- C13H18BrNO2 [No. 4]: r²SCAN+rVV10 electron density of states mass 12 m_e, effective density of conduction states at 300 K 1e+21 per cm³, distance to the next conduction band 0.00 eV, hole mass 7.5 m_e, hole density of states mass 5.3 m_e, effective density of valence states at 300 K 3.1e+20 per cm³
- thallium copper fluoride (Tl2CuF8) [No. 12]: DFT (r2SCAN) electron density of states mass 0.43 m_e, effective density of conduction states at 300 K 7e+18 per cm³, distance to the next conduction band of its spin 0.75 eV, hole mass 4.0 m_e, hole density of states mass 5.9 m_e, effective density of valence states at 300 K 3.6e+20 per cm³
- LiFeP3O9 [No. 19]: r²SCAN+U electron density of states mass 15 m_e, effective density of conduction states at 300 K 1.5e+21 per cm³, distance to the next conduction band of its spin 0.00 eV, distance to the conduction bottom of the other spin 0.38 eV, hole density of states mass 13 m_e, effective density of valence states at 300 K 1.2e+21 per cm³
- europium iridium thallium hydride (EuIrTlH6) [No. 216]: DFT (r2SCAN) electron density of states mass 0.61 m_e, effective density of conduction states at 300 K 1.2e+19 per cm³, distance to the next conduction band of its spin 2.34 eV, distance to the conduction bottom of the other spin 0.18 eV, distance to the next valence band of its spin 0.00 eV, distance to the valence top of the other spin 1.36 eV
- strontium calcium phosphide (SrCa4P8) [No. 12]: DFT (r2SCAN) electron density of states mass 1.6 m_e, effective density of conduction states at 300 K 5e+19 per cm³, distance to the next conduction band 0.30 eV, hole mass 0.77 m_e, hole density of states mass 1.4 m_e, effective density of valence states at 300 K 4.2e+19 per cm³
- magnesium manganese oxide (MgMn4O8) [No. 166]: r²SCAN+U electron density of states mass 12 m_e, effective density of conduction states at 300 K 9.8e+20 per cm³, distance to the next conduction band of its spin 0.01 eV, hole mass 1.9 m_e, hole density of states mass 6.3 m_e, effective density of valence states at 300 K 4e+20 per cm³
- rubidium barium iridium oxide (RbBa2IrO4) [No. 139]: DFT (r2SCAN) electron density of states mass 9.1 m_e, effective density of conduction states at 300 K 6.8e+20 per cm³, distance to the next conduction band of its spin 0.04 eV, hole mass 5.7 m_e, hole density of states mass 4.3 m_e, effective density of valence states at 300 K 2.3e+20 per cm³
- sodium gallium iodide (NaGaI2) [No. 123]: r²SCAN+rVV10 electron density of states mass 0.51 m_e, effective density of conduction states at 300 K 9e+18 per cm³, distance to the next conduction band 0.18 eV, hole mass 0.23 m_e, hole density of states mass 0.35 m_e, effective density of valence states at 300 K 5.2e+18 per cm³